Crystal & Functional & Dipolar coupling b of ¹³C at C1 [MHz] \\
\hline
neutral VV center in 3C-SiC with a back Sn atom under (−0.2, −0.2, −0.2)% strain & r2SCAN hyperfine tensor & 20.7 \\
singly positively charged ClV defect in cubic SiC with Sn on a side site and Ge on a back site at a strain of (+0.3%, +2%, −2%) & r2SCAN hyperfine tensor & 20.5 \\
NV⁻ in diamond at (+0.2, +2, 0)% strain & r2SCAN hyperfine tensor & 28.2 \\